Computed values

[DFT-r2SCAN] C14 Laves phase LuRe2: rms vibrational amplitude of lutetium along a single axis at T = 298 K = 0.065 Å, rms vibrational amplitude of rhenium along a single axis at T = 298 K = 0.060 Å
[r²SCAN+U and HSE06] CoFe8O16Zn3 (P-4m2, no. 115): electronic dielectric constant = 4.83, vibrational part of the static dielectric constant = 10.4, refr. index = 2.20, Δn = 0.011, sub-bandgap reflectance = 0.140, high-frequency polarizability α∞ = 40.4 Å³ per formula unit
[DFT-r2SCAN] O5Sc2Zn2 (R3m, no. 160): mean atomic volume = 12.2 Å³/atom
[r²SCAN+rVV10] Ba2Bi2Mn2O (P63/mmc, no. 194): magnetic moment per atom = 0.00 μ_B/atom
[r²SCAN+rVV10] Se2Zr (P63mc, no. 186): vibrational contribution to the free energy at 50 K = 27 meV per atom, vibrational contribution to the free energy at 100 K = 22 meV per atom, vibrational contribution to the free energy at 200 K = 1 meV per atom, vibrational contribution to the free energy at 298 K = -31 meV per atom, vibrational contribution to the free energy at 600 K = -174 meV per atom, vibrational contribution to the free energy at 1000 K = -423 meV per atom
[DFT-HSE06] zinc-blende MgSe (F-43m): electronic dielectric constant = 4.25, refr. index = 2.06, Δn = 0.000, sub-bandgap reflectance = 0.120, high-frequency polarizability α∞ = 6.47 Å³ per formula unit; vs experiment: MgSe (rock salt, Fm-3m): electronic permittivity 5.9, refractive index 2.44 (at 589 nm)
[r²SCAN+U] FeGeMgO4 (Imma, no. 74): Mg rms displacement from equilibrium along a, ⟨u_a²⟩^(1/2), at 298 K = 0.071 Å, rms displacement of Mg along the b axis at 298 K = 0.066 Å, root mean square atomic displacement (Mg, ∥ c, 298 K) = 0.071 Å, Fe rms displacement from equilibrium along a, ⟨u_a²⟩^(1/2), at 298 K = 0.066 Å, rms displacement of Fe along the b axis at 298 K = 0.068 Å, root mean square atomic displacement (Fe, ∥ c, 298 K) = 0.065 Å
[r²SCAN+rVV10] KLaTe2 (R-3m): upper limit of the phonon spectrum = 165 cm-1, highest LO phonon frequency at Γ = 165 cm-1, average phonon wavenumber = 97 cm-1, Debye temperature from the mean phonon frequency = 185 K, maximum phonon gap = 0 cm-1, zero-point energy (ZPE) = 18.0 meV per atom